breaking of the Ga-O bond by aqueous F⁻ in gallium silicate modeled as the cluster Ga(OH)2(H2O)-OSi(OH)3, 3 additional explicit waters, etchant concentration 1 mol/L, via initial coordination of the entering group to the metal / r²SCAN-D4/SMD//B3LYP-D4 (remark: this method missed its lab check; includes the metal's uptake of water; the metal may hold too few waters; forms with a further bridge, which can be much lower, were left out) / relative Gibbs energy of the post-reaction complex (25 °C, separated reactants as zero): -28.1 kJ/mol